DFT results

At the r2SCAN+rVV10 level, Hf2ZrNi4Ge2Si2 (space group Imm2) shows a formation energy of -0.84 eV atom⁻¹.